Calculated properties

Zr2N (zirconium nitride) [P42/mnm, no. 136], nitrogen-site oxygen (ON), substitution level 1/8
functional: DFT (r2SCAN)
density of states N(E) averaged over approximately EF ± 0.4 eV: 0.453 states/eV per atom